Relaxed structures from a DFT study of interstitial In near the interface of amorphous HfO2 on amorphous InGaZn4O7

They can include metastable forms and reference structures, such as a clean host or a free molecule. Learned potentials proposed many of the starting structures, and made any amorphous part.

A periodic cell (Ga11Hf40In12O157Zn44, charge +2, net moment 1 μB), relaxed in r2SCAN:
264
Lattice="11 0 0 0 11 0 0 0 26.5684" pbc="T T T"
O 4.326 8.584 0.199
O 10.927 7.098 0.52
O 2.936 6.443 0.658
O 9.7 9.469 0.827
In 1.441 2.48 0.877
O 6.694 8.947 0.98
Zn 7.322 7.11 1.086
Zn 0.138 10.752 1.067
O 6.168 5.538 1.266
Zn 5.898 1.794 1.489
O 1.26 4.447 1.477
Zn 2.826 8.304 1.527
O 1.837 9.914 1.464
In 7.973 10.461 1.581
O 5.155 10.988 1.552
O 10.855 1.521 2.014
Zn 4.418 5.96 1.962
Zn 3.295 0.014 2.152
Zn 10.195 7.909 2.165
O 7.793 1.406 2.258
O 2.623 1.814 2.475
O 5.427 3.242 2.637
O 8.925 4.076 2.599
Zn 6.959 4.373 2.63
Zn 5.503 9.106 2.614
O 8.445 7.208 2.711
Ga 9.294 2.308 2.754
O 4.226 7.726 2.884
Zn 1.473 5.13 3.227
O 3.452 5.346 3.584
O 0.139 6.492 3.614
O 7.075 9.931 3.592
Zn 0.975 1.777 3.734
In 3.724 3.165 3.751
O 10.284 9.133 3.879
In 9.104 5.652 4.045
O 4.039 10.467 3.96
Zn 5.806 0.207 4.381
O 1.704 3.472 4.422
Zn 8.24 8.613 4.359
O 9.946 1.794 4.481
O 7.152 4.819 4.575
Ga 3.622 6.953 4.608
O 2.221 8.303 4.587
Ga 0.427 7.925 4.757
Zn 10.163 10.866 4.753
O 5.026 1.962 5.007
O 1.303 0.237 5.086
Ga 2.783 9.986 5.152
Zn 6.375 3.279 5.288
O 8.364 7.141 5.554
O 5.099 7.318 5.65
O 10.081 4.872 5.799
Zn 1.064 4.606 5.911
Zn 6.573 6.105 5.989
Zn 9.579 2.987 6.055
O 2.43 6.018 6.203
O 9.011 10.301 6.205
O 6.048 10.8 6.389
O 0.2 7.868 6.578
Zn 5.422 8.928 6.65
Ga 1.225 1.249 6.67
O 7.792 2.288 6.673
O 5.26 4.354 6.723
Zn 4.731 1.304 6.794
O 3.416 9.469 6.849
Ga 7.732 0.386 6.901
O 0.455 2.884 6.905
In 9.496 6.482 7.221
O 2.913 1.092 7.384
Zn 3.678 5.153 7.45
Zn 2.128 7.624 7.429
Zn 10.314 9.427 7.474
O 0.28 0.105 7.771
O 7.548 5.535 7.758
In 6.545 3.587 8.169
O 6.374 8.296 8.274
Ga 2.935 10.482 8.475
O 5.216 1.964 8.583
Zn 0.639 3.773 8.697
O 10.714 5.472 8.654
O 9.485 8.118 8.704
O 7.796 0.151 8.801
O 3.616 6.774 8.789
O 2.594 4.077 8.896
O 1.908 8.961 8.889
Zn 3.388 2.347 9.347
Zn 4.614 8.36 9.345
In 6.6 6.354 9.408
Ga 0.477 0.665 9.524
Zn 8.822 1.722 9.502
Zn 6.013 0.564 9.637
In 7.9 9.107 9.577
O 10.746 2.327 9.709
O 4.449 10.274 9.659
O 7.709 3.23 9.771
O 2.265 0.701 9.887
O 5.305 4.831 10.167
Ga 10.168 6.038 10.275
In 3.233 5.492 10.431
O 10.517 10.354 10.359
In 0.895 8.861 10.636
O 8.34 6.34 10.743
O 5.975 7.853 10.733
Zn 8.298 4.374 11.181
O 3.884 2.298 11.339
O 0.242 7.084 11.32
O 8.909 1.389 11.421
O 10.221 4.543 11.5
O 6.204 0.557 11.611
In 3.861 0.124 11.696
Zn 10.48 2.63 11.724
Zn 5.351 3.592 11.675
O 8.136 9.213 11.693
O 2.061 4.714 12.026
Zn 9.512 10.623 11.977
O 2.067 9.898 12.066
O 3.745 6.766 12.216
Zn 2.345 2.808 12.434
Ga 5.332 7.643 12.396
Ga 7.412 1.752 12.482
Zn 8.409 7.416 12.465
O 7.267 3.687 12.622
Zn 0.386 5.698 12.825
Zn 6.67 10.049 12.814
Zn 2.812 8.377 12.933
O 4.784 9.359 12.915
O 0.701 1.908 13.037
O 4.761 4.155 13.489
Zn 3.147 5.302 13.586
O 10.386 10.033 13.6
O 3.431 0.703 13.737
O 6.543 7.047 13.681
Zn 1.274 10.995 13.664
O 9.557 6.744 13.822
O 8.808 1.435 13.873
Zn 6.341 5.108 13.944
O 1.527 7.433 13.927
O 6.183 1.832 14.008
Zn 10.761 8.23 14.272
O 10.924 4.623 14.425
O 2.527 3.1 14.509
O 7.578 9.691 14.523
Hf 4.4 2.345 14.761
Hf 0.587 2.841 15.041
In 7.751 2.792 15.023
Zn 3.844 10.313 15.098
Hf 9.204 10.833 15.097
O 1.814 9.83 15.28
O 2.926 5.771 15.403
O 0.059 0.936 15.622
O 7.475 4.833 15.578
Hf 9.588 5.604 15.649
Hf 6.759 8.098 15.622
O 4.214 8.477 15.704
Hf 2.218 7.627 15.918
O 9.563 3.294 16.119
O 0.201 7.115 16.148
O 4.737 0.846 16.163
O 8.476 7.395 16.211
O 4.833 3.756 16.253
O 7.806 1.056 16.368
O 10.109 9.563 16.403
O 1.404 3.546 16.823
O 5.74 6.79 16.893
O 6.293 9.424 17.038
Hf 3.16 4.683 17.066
Hf 0.995 10.533 17.081
Hf 6.002 0.348 17.597
Hf 6.359 5.006 17.557
O 2.371 8.985 17.62
O 9.673 5.757 17.703
O 3.077 6.61 17.726
Hf 10.043 7.859 17.709
O 2.08 0.991 17.843
Hf 8.951 2.168 17.757
Hf 4.445 8.275 17.857
O 10.451 0.893 18.236
O 7.581 3.514 18.404
Hf 1.004 2.454 18.589
O 4.723 4.579 18.585
O 4.645 10.2 18.643
O 0.011 9.498 18.725
O 8.523 8.748 18.778
O 7.724 0.707 18.854
O 10.169 3.341 18.9
O 7.315 6.055 19.028
O 5.277 1.7 19.217
O 2.263 4.059 19.162
O 0.464 7.086 19.306
Hf 9.014 4.999 19.526
O 5.407 7.773 19.704
Hf 9.376 10.565 19.652
Hf 4.169 3.364 20.125
Hf 7.489 7.808 20.246
Hf 1.609 5.724 20.332
Hf 1.093 8.842 20.339
Hf 4.326 0.025 20.409
O 2.378 10.411 20.418
Hf 7.147 2.008 20.622
O 0.86 2.069 20.56
O 9.077 1.289 20.798
O 10.773 4.877 20.816
O 2.631 7.543 20.779
O 8.403 3.741 21.003
O 8.862 6.551 20.976
O 3.412 1.698 21.148
O 5.822 3.53 21.133
O 10.911 10.417 21.111
O 3.483 5.034 21.237
O 8.49 9.496 21.152
O 6.189 0.345 21.278
Hf 10.226 2.825 21.533
Hf 4.598 7.423 21.6
Hf 1.637 0.705 21.908
O 4.507 9.537 21.851
O 10.995 8.015 22.017
O 6.598 8.165 22.143
O 1.326 5.897 22.407
O 5.779 5.947 22.495
Hf 10.052 6.024 22.624
O 7.335 2.241 22.757
Hf 9.792 9.777 22.804
O 10.867 1.273 22.883
Hf 6.242 10.122 22.891
O 1.698 3.262 22.956
Hf 6.535 4.108 23.025
O 1.723 9.752 22.988
O 10.227 3.969 23.221
Hf 2.934 4.681 23.204
O 3.572 7.245 23.349
Hf 1.561 7.735 23.427
O 8.185 5.457 23.515
O 8.136 10.727 23.538
O 8.911 8.047 23.61
O 4.607 3.521 23.691
O 2.363 1.012 23.826
Hf 7.024 7.115 24.023
O 5.58 0.522 24.262
Hf 0.508 2.473 24.507
O 10.972 6.723 24.486
O 5.876 8.821 24.566
Hf 7.705 1.43 24.674
O 10.746 9.64 24.662
Hf 4.013 1.923 24.933
O 2.454 5.679 24.89
O 9.51 2.008 25.026
O 7.209 3.528 25.006
Zn 9.116 4.076 24.962
Hf 1.827 10.426 25.028
O 5.572 6.046 25.151
O 2.155 8.411 25.255
Hf 3.907 7.156 25.482
O 2.363 2.945 25.615
Hf 9.841 8.082 25.636
O 10.933 4.081 25.757
O 8.103 7.137 25.848
O 3.593 0.061 25.858
O 0.777 0.874 26.036
Hf 5.464 10.155 26.189
O 7.242 0.291 26.288
Zn 5.917 4.386 26.255
O 5.129 2.584 26.412
Hf 1.084 5.614 26.425

A periodic cell (Ga11Hf40In12O157Zn44, charge +3), relaxed in r2SCAN:
264
Lattice="11 0 0 0 11 0 0 0 26.5684" pbc="T T T"
O 4.31 8.597 0.224
O 10.928 7.105 0.524
O 2.929 6.455 0.656
O 9.688 9.47 0.837
In 1.384 2.487 0.86
O 6.675 8.952 1.004
Zn 7.316 7.123 1.085
Zn 0.14 10.739 1.06
O 6.153 5.539 1.263
Zn 5.902 1.826 1.522
O 1.268 4.451 1.467
Zn 2.806 8.297 1.534
O 1.811 9.898 1.546
O 5.159 0.015 1.57
In 7.962 10.467 1.583
O 10.832 1.508 2.017
Zn 4.404 5.978 1.954
Zn 3.295 0 2.141
Zn 10.192 7.916 2.164
O 7.779 1.409 2.278
O 2.596 1.797 2.439
O 8.951 4.07 2.615
Zn 7.014 4.427 2.586
Zn 5.49 9.109 2.635
O 8.448 7.195 2.714
Ga 9.285 2.294 2.775
O 5.503 3.235 2.797
O 4.218 7.717 2.901
Zn 1.461 5.138 3.211
O 3.446 5.329 3.577
O 0.144 6.495 3.628
O 7.08 9.931 3.607
Zn 0.954 1.744 3.726
In 3.65 3.141 3.686
O 10.29 9.126 3.893
O 4.056 10.446 3.959
In 9.13 5.649 4.056
Zn 5.812 0.212 4.39
O 1.663 3.462 4.389
Zn 8.248 8.609 4.358
O 9.944 1.765 4.496
O 7.166 4.856 4.57
Ga 3.625 6.934 4.616
O 2.228 8.29 4.62
Ga 0.432 7.925 4.772
Zn 10.161 10.846 4.779
O 4.945 1.937 5.021
Zn 6.11 3.419 5.037
O 1.324 0.232 5.095
Ga 2.799 9.976 5.153
O 8.395 7.141 5.559
O 5.103 7.313 5.654
O 10.093 4.851 5.806
Zn 1.081 4.594 5.903
Zn 6.604 6.139 5.989
Zn 9.617 2.959 6.077
O 2.45 5.995 6.204
O 9.034 10.239 6.232
O 6.078 10.799 6.396
O 0.22 7.849 6.596
Zn 5.43 8.931 6.64
Ga 1.251 1.235 6.681
O 5.264 4.348 6.697
Zn 4.748 1.287 6.811
O 7.971 2.194 6.855
O 0.505 2.879 6.906
O 3.431 9.472 6.859
Ga 7.771 0.322 6.952
In 9.516 6.468 7.222
O 2.931 1.088 7.412
Zn 2.146 7.614 7.433
Zn 3.692 5.132 7.463
Zn 10.345 9.403 7.514
O 7.556 5.52 7.742
O 0.298 0.094 7.777
In 6.647 3.523 8.025
O 6.378 8.251 8.248
Ga 2.941 10.477 8.491
O 5.252 1.974 8.573
Zn 0.649 3.76 8.704
O 10.716 5.452 8.651
O 9.486 8.089 8.717
O 3.619 6.767 8.783
O 7.791 0.076 8.851
O 2.603 4.075 8.904
O 1.92 8.951 8.904
Zn 3.414 2.347 9.342
Zn 4.626 8.352 9.325
In 6.582 6.289 9.396
Ga 0.483 0.66 9.532
Zn 8.799 1.731 9.476
Zn 6.022 0.576 9.649
In 7.876 9.037 9.592
O 10.736 2.316 9.695
O 7.677 3.244 9.745
O 4.465 10.267 9.657
O 2.272 0.696 9.898
O 5.267 4.865 10.216
Ga 10.167 6.043 10.263
In 3.217 5.504 10.44
O 10.539 10.339 10.365
O 8.338 6.34 10.724
O 5.998 7.835 10.697
In 0.928 8.864 10.669
Zn 8.302 4.363 11.158
O 3.89 2.296 11.33
O 0.281 7.065 11.286
O 8.897 1.39 11.399
O 10.219 4.54 11.481
O 6.202 0.561 11.619
In 3.871 0.127 11.703
Zn 10.473 2.624 11.717
Zn 5.352 3.589 11.673
O 8.132 9.204 11.687
O 2.06 4.714 12.023
Zn 9.503 10.625 11.96
O 2.086 9.904 12.081
O 3.737 6.786 12.198
Zn 2.353 2.809 12.433
Ga 5.341 7.631 12.358
Ga 7.415 1.759 12.483
Zn 8.401 7.409 12.468
O 7.254 3.69 12.589
Zn 0.377 5.704 12.818
Zn 6.67 10.053 12.816
O 4.797 9.347 12.868
O 0.704 1.91 13.021
Zn 2.86 8.412 12.992
O 4.755 4.167 13.483
Zn 3.143 5.317 13.582
O 6.551 7.048 13.649
O 10.382 10.038 13.583
Zn 1.265 0.005 13.664
O 3.452 0.705 13.739
O 9.578 6.748 13.798
O 8.81 1.446 13.858
Zn 6.34 5.107 13.936
O 1.538 7.45 13.92
O 6.188 1.852 14.009
Zn 10.767 8.241 14.276
O 10.922 4.624 14.413
O 2.527 3.099 14.497
O 7.579 9.698 14.507
Hf 4.404 2.362 14.762
Hf 0.59 2.849 15.04
In 7.759 2.793 15.03
Zn 3.824 10.346 15.146
Hf 9.208 10.84 15.089
O 1.81 9.845 15.275
O 2.92 5.776 15.399
O 0.058 0.94 15.608
O 7.479 4.837 15.558
Hf 9.59 5.608 15.642
Hf 6.755 8.105 15.608
O 4.211 8.491 15.683
Hf 2.216 7.632 15.918
O 9.568 3.3 16.117
O 0.199 7.121 16.138
O 4.739 0.869 16.172
O 4.835 3.775 16.248
O 8.475 7.399 16.186
O 7.816 1.057 16.362
O 10.107 9.566 16.391
O 1.406 3.554 16.816
O 5.74 6.8 16.879
O 6.293 9.432 17.022
Hf 3.16 4.694 17.068
Hf 0.992 10.542 17.081
Hf 6.009 0.355 17.599
Hf 6.359 5.014 17.551
O 2.377 8.996 17.611
O 9.667 5.764 17.694
O 3.082 6.623 17.718
Hf 10.037 7.863 17.703
O 2.082 1.001 17.832
Hf 8.955 2.175 17.757
Hf 4.451 8.283 17.851
O 10.456 0.897 18.23
O 7.583 3.527 18.382
Hf 1.008 2.462 18.587
O 4.725 4.587 18.585
O 4.652 10.207 18.637
O 0.01 9.5 18.717
O 8.518 8.748 18.768
O 7.726 0.714 18.852
O 10.171 3.348 18.897
O 7.313 6.064 19.022
O 5.285 1.705 19.221
O 2.264 4.068 19.161
O 0.46 7.088 19.303
Hf 9.01 5.005 19.523
Hf 9.377 10.566 19.647
O 5.403 7.781 19.702
Hf 4.171 3.372 20.124
Hf 7.485 7.813 20.246
Hf 1.601 5.728 20.336
Hf 1.09 8.846 20.337
Hf 4.322 0.03 20.403
O 2.374 10.417 20.409
Hf 7.143 2.003 20.631
O 0.856 2.072 20.556
O 9.075 1.285 20.801
O 10.764 4.882 20.819
O 2.623 7.546 20.783
O 8.399 3.737 20.989
O 8.848 6.548 20.985
O 3.408 1.704 21.137
O 5.817 3.527 21.146
O 8.5 9.486 21.14
O 10.909 10.419 21.108
O 3.484 5.043 21.24
O 6.18 0.343 21.29
Hf 10.22 2.827 21.526
Hf 4.593 7.421 21.596
Hf 1.638 0.712 21.901
O 4.489 9.54 21.85
O 10.992 8.015 22.018
O 6.59 8.18 22.151
O 1.32 5.9 22.412
O 5.782 5.95 22.5
Hf 10.045 6.027 22.629
O 7.338 2.242 22.762
Hf 9.78 9.771 22.794
O 10.869 1.276 22.881
O 1.694 3.27 22.948
Hf 6.199 10.126 22.91
Hf 6.524 4.103 23.036
O 1.718 9.759 22.979
O 10.223 3.968 23.222
Hf 2.933 4.687 23.205
O 3.57 7.254 23.346
Hf 1.56 7.739 23.424
O 8.176 5.447 23.538
O 8.112 10.706 23.536
O 8.914 8.03 23.604
O 4.6 3.524 23.717
O 2.379 1.022 23.821
Hf 7.018 7.119 24.017
O 5.564 0.534 24.292
Hf 0.499 2.488 24.493
O 10.976 6.722 24.496
O 5.838 8.816 24.583
Hf 7.71 1.417 24.67
O 10.739 9.64 24.657
O 2.46 5.694 24.89
Hf 3.999 1.936 24.971
O 9.508 2.009 25.024
O 7.186 3.505 25.019
Zn 9.098 4.072 24.962
Hf 1.817 10.438 25.005
O 5.566 6.054 25.156
O 2.158 8.43 25.25
Hf 3.91 7.182 25.479
O 2.339 2.956 25.612
Hf 9.839 8.084 25.635
O 10.917 4.083 25.766
O 3.571 0.072 25.886
O 8.092 7.157 25.852
O 0.767 0.87 26.036
Zn 5.894 4.396 26.235
Hf 5.448 10.166 26.208
O 7.235 0.294 26.297
Hf 1.08 5.622 26.41
O 5.076 2.621 26.487

A periodic cell (Ga11Hf40In12O157Zn44, charge +2, net moment 1 μB), relaxed in r2SCAN:
264
Lattice="11 0 0 0 11 0 0 0 26.5684" pbc="T T T"
O 4.41 8.583 0.158
O 2.981 6.426 0.626
O 10.954 7.162 0.597
In 1.443 2.589 0.861
O 9.709 9.546 0.883
O 6.726 9.015 1.021
Zn 0.126 10.848 1.105
Zn 7.328 7.169 1.162
O 1.907 10.003 1.158
O 6.171 5.61 1.284
Zn 5.863 1.863 1.5
O 1.22 4.528 1.48
Zn 2.877 8.368 1.461
O 5.174 0.04 1.556
In 7.976 10.544 1.645
O 10.818 1.616 2.016
Zn 4.418 5.987 2.002
Zn 3.296 0.087 2.101
Zn 10.137 7.944 2.227
O 7.758 1.5 2.275
O 2.597 1.873 2.45
O 5.323 3.363 2.546
O 8.869 4.174 2.654
Zn 6.899 4.421 2.697
Zn 5.516 9.141 2.653
Ga 9.257 2.412 2.78
O 8.391 7.301 2.803
O 4.194 7.796 2.863
Zn 1.416 5.204 3.236
O 3.397 5.428 3.598
O 0.065 6.537 3.644
O 7.034 10.009 3.619
Zn 0.941 1.869 3.709
In 3.688 3.243 3.749
O 10.252 9.213 3.891
O 3.964 10.562 3.938
In 9.006 5.746 4.132
Zn 5.745 0.298 4.361
O 1.669 3.542 4.423
O 9.911 1.904 4.502
O 2.15 8.377 4.497
Zn 8.2 8.768 4.549
O 7.057 4.912 4.611
Ga 3.551 7.034 4.622
Zn 10.128 10.974 4.711
Ga 0.376 7.978 4.762
O 1.249 0.322 5.047
O 5.001 2.087 4.993
Ga 2.708 10.042 5.12
Zn 6.347 3.388 5.467
O 8.247 7.219 5.684
O 5.026 7.402 5.659
Zn 1.012 4.704 5.906
O 10.024 4.982 5.859
Zn 9.526 3.092 6.102
Zn 6.495 6.168 6.088
O 8.864 10.371 6.065
O 2.367 6.115 6.197
O 5.969 10.871 6.356
Ga 1.159 1.372 6.604
O 0.079 7.941 6.564
Zn 4.644 1.339 6.738
O 7.737 2.427 6.704
Zn 5.348 9.006 6.671
O 3.251 9.492 6.829
Ga 7.666 0.512 6.882
O 0.423 3.006 6.906
O 5.336 4.515 6.868
In 9.448 6.574 7.324
Zn 10.18 9.568 7.342
O 2.826 1.14 7.363
Zn 3.675 5.285 7.424
Zn 1.958 7.662 7.515
O 0.097 0.291 7.669
O 7.63 5.5 7.963
O 6.339 8.335 8.267
In 6.581 3.633 8.396
Ga 2.613 10.463 8.393
O 5.197 2.027 8.487
O 7.699 0.273 8.695
Zn 0.605 3.886 8.692
O 10.684 5.589 8.743
O 9.398 8.387 8.726
O 2.57 4.135 8.826
O 3.446 6.88 8.78
O 1.452 9.074 8.829
Zn 3.294 2.357 9.172
Zn 4.599 8.345 9.3
Ga 0.197 0.935 9.402
Zn 5.737 0.491 9.492
O 4.167 10.239 9.507
In 6.692 6.434 9.556
In 7.694 9.326 9.717
O 2.005 0.778 9.794
O 10.61 2.602 9.776
O 5.299 4.89 10.056
In 10.933 8.925 10.28
Zn 8.191 1.339 10.396
O 7.31 3.11 10.437
In 3.237 5.492 10.376
O 10.094 10.875 10.368
Ga 10.221 5.891 10.464
O 5.97 7.984 10.753
O 8.371 6.119 10.881
O 6.843 10.938 11.004
O 3.99 2.122 11.053
O 0.424 7.099 11.158
Zn 5.495 3.349 11.346
In 3.305 10.92 11.396
O 8.892 8.866 11.459
Zn 10.592 2.608 11.718
Zn 8.307 4.282 11.655
O 10.301 4.546 11.759
O 1.579 9.732 11.891
O 2.183 4.584 12
O 3.628 6.806 12.095
Zn 2.492 2.631 12.223
Zn 1.993 7.886 12.184
Zn 9.405 10.601 12.196
O 8.963 1.543 12.309
Ga 5.107 7.856 12.403
Zn 8.306 7.381 12.494
O 4.685 9.66 12.562
Zn 6.371 10.704 12.835
O 0.819 1.825 12.943
Zn 0.568 5.362 13.023
O 3.38 0.797 13.337
O 5.076 3.956 13.261
O 6.495 6.956 13.281
O 8.094 4.087 13.625
Zn 3.386 5.07 13.562
Zn 1.124 10.858 13.578
O 6.417 1.536 13.679
Ga 8.125 2.234 13.841
O 1.334 7.029 13.823
O 10.253 9.934 13.819
Zn 6.406 5.08 13.988
O 9.296 6.801 14.115
O 2.779 3.155 14.233
O 7.269 9.55 14.158
Zn 10.752 8.081 14.321
Hf 4.574 2.091 14.409
Zn 3.95 10.025 14.419
O 10.822 4.298 14.644
O 4.469 8.035 14.71
Hf 1.007 2.678 14.932
O 2.07 9.564 14.893
O 9.168 1.521 15.216
Hf 6.547 7.872 15.24
Hf 8.829 10.392 15.251
Hf 9.149 5.196 15.368
O 3.047 5.599 15.449
O 0.973 0.8 15.531
Hf 2.551 7.552 15.465
O 4.632 0.387 15.609
O 7.106 5.929 15.679
O 4.616 3.009 16.298
O 0.612 7.845 16.253
O 8.211 8.631 16.332
O 8.026 3.73 16.351
O 10.266 9.913 16.545
O 7.486 0.306 16.591
O 1.725 3.286 16.759
Hf 1.29 10.222 16.76
O 5.754 8.523 16.969
Hf 3.409 4.54 17.211
O 9.659 6.043 17.152
O 5.035 6.104 17.181
O 2.894 8.722 17.229
In 4.224 1.1 17.426
Hf 8.626 2.02 17.372
Hf 10.101 8.004 17.526
Hf 6.635 4.781 17.641
O 2.176 0.725 17.904
Hf 6.971 9.885 17.858
O 10.171 3.462 18.045
O 10.303 0.992 18.181
Hf 4.346 7.686 18.225
O 2.776 6.192 18.297
Hf 0.909 2.353 18.458
O 7.335 2.971 18.595
O 4.937 4.204 18.649
O 0.243 9.429 18.721
O 5.089 10.102 18.712
O 8.483 8.822 18.828
O 7.689 5.882 18.916
O 7.798 0.451 19.051
O 2.459 3.74 19.129
O 4.915 1.628 19.25
Hf 9.632 5.094 19.241
O 0.186 6.879 19.293
Hf 9.618 10.706 19.697
O 5.699 7.595 19.819
Hf 1.857 5.637 20.054
Hf 4.215 3.258 20.279
O 0.877 1.852 20.431
O 0.236 4.442 20.366
Hf 1.157 8.773 20.389
Hf 4.457 10.948 20.448
Hf 7.402 2.085 20.548
O 2.86 7.566 20.509
Hf 7.761 7.701 20.459
O 2.514 10.287 20.462
O 8.841 3.702 20.57
O 9.236 1.23 20.948
O 9.124 6.41 21.032
O 5.974 3.486 21.173
O 8.767 9.39 21.174
O 0.108 10.391 21.16
O 6.273 0.457 21.317
O 3.503 5.017 21.255
O 3.527 1.564 21.382
Hf 10.424 2.851 21.55
Hf 4.738 7.431 21.664
Hf 1.746 0.648 21.949
O 4.676 9.486 21.886
O 0.104 8.085 22.122
O 6.782 8.193 22.204
O 1.31 5.953 22.308
O 5.919 5.984 22.478
O 7.643 2.465 22.74
O 1.59 3.177 22.801
Hf 10.089 6.158 22.803
O 10.925 1.167 22.941
Hf 9.946 9.888 22.853
Hf 6.361 10.202 22.897
Hf 6.503 4.128 23.092
O 10.272 4.12 23.125
O 1.884 9.749 23.11
Hf 2.775 4.652 23.154
O 3.636 7.276 23.346
Hf 1.641 7.74 23.515
O 8.236 10.782 23.524
O 4.547 3.574 23.628
O 8.224 5.49 23.632
O 9.032 8.06 23.68
O 2.332 1.042 23.938
Hf 7.115 7.171 24.115
O 5.696 0.642 24.21
Hf 0.565 2.405 24.532
O 0.041 6.772 24.61
O 5.993 8.903 24.572
Hf 7.776 1.491 24.659
O 10.831 9.692 24.744
O 2.43 5.738 24.817
Hf 4.05 1.961 24.901
Zn 9.166 4.097 24.916
O 9.579 2.067 25.044
O 7.205 3.522 25.049
O 5.641 6.048 25.137
Hf 1.913 10.422 25.193
O 2.205 8.383 25.344
Hf 3.963 7.127 25.495
O 2.4 3.036 25.555
O 10.998 4.117 25.708
Hf 9.889 8.173 25.732
O 3.726 0.095 25.827
O 8.143 7.233 25.931
O 0.827 0.948 26.096
Hf 5.561 10.184 26.207
O 7.32 0.335 26.281
Zn 5.952 4.408 26.322
O 5.106 2.633 26.405
Hf 1.091 5.688 26.412
